Simulation summary

- chalcopyrite silver gallium sulfide: DFT-PBEsol formation energy -0.5 eV/atom; vs experiment: formation enthalpy = -302.8 kJ/mol (298 K, EMF)
- Gd₂VAsO₈ [I-4m2], 1 + 1 superlattice: DFT-PBEsol density 5.824 g/cm³, mean distance to the nearest neighbour 1.808 Å, lattice constant a 7.163 Å, lattice constant c 6.316 Å, mean distance from V to its 4 nearest neighbours 1.708 Å, mean distance from As to its 4 nearest neighbours 1.699 Å
- TiNbFe₃Pt₃ [Pmm2], 1 + 1 superlattice: MACE-MPA-0 (machine-learned potential) bulk modulus 207 GPa
- Ta₂CoAgCu₄ [Pmm2], 1 + 1 superlattice: DFT (r2SCAN) volume 14 Å³/atom